Calculated properties

At the BEEF-vdW on rev-vdW-DF2 geometries level, an ordered monolayer of the thiol C8H18S (R-SH → RS* + ½ H2, R = octyl) on clean copper (111) surface (3.64 molecules/nm², 1 per cell) (remark: this kind of calculation missed its lab check; without the metal adatoms that real thiolates bind; such changes were mostly too negative) shows a ΔΦ of -0.88 eV.
According to rev-vdW-DF2, an ordered monolayer of the thiol C6H6S (R-SH → RS* + ½ H2, R = phenyl) on bare W(110) (4.04 molecules per nm², 2 per cell) (remark: this kind of calculation missed its lab check; such changes were mostly too negative) has a ΔΦ of -1.92 eV.
According to BEEF-vdW on rev-vdW-DF2 geometries, an ordered monolayer of the silanetriol C10H7F17O3Si (O-H* + R-Si(OH)3 → O-Si(OH)2R* + H2O, R = 1H,1H,2H,2H-perfluorodecyl) on hydroxyl-terminated α-Al₂O₃(0001) (bridging OH, 15.3 nm⁻²) (3.41 molecules/nm², 2 per cell) (remark: this kind of calculation missed its lab check; such changes were mostly too negative; the silanes aren't cross-linked) has a work function shift ΔΦ on coating (vacuum-level step, excluding band bending) of 1.74 eV.